Calculated properties

Compound  Case  Method  Remark  CBM weight on N [%]  CBM exchange splitting ΔEex (minority − majority) [eV]
P-4m2 phase of Si3Ge with nitrogen substituted for 2.08% of its silicon atoms (7.5×10²⁰ dopants per cm³)  ordered alloy, periodic array of neutral dopants, site beside 4 Si, at the undoped r2SCAN lattice, site symmetry m, no spin-orbit coupling  HSE06 on r²SCAN geometries  not checked against measurements  0.0  0.016
N-substituted diamond (Fd-3m, N/(N+C) = 1.56%, N content 2.8×10²¹ cm⁻³)  periodic array of neutral dopants, at the undoped r2SCAN lattice, site symmetry 3m, no spin-orbit coupling  DFT (r2SCAN)  not checked against measurements  5.0  -0.245
nitrogen-doped silicon (Fd-3m) with a substitutional dopant concentration of 3.9×10²⁰ cm⁻³ (0.781 at.%)  periodic array of neutral dopants, at the undoped r2SCAN lattice, site symmetry 3m, no spin-orbit coupling  LAK on r²SCAN geometries  not checked against measurements; another form is close in energy, and other methods may prefer it  4.3  -0.104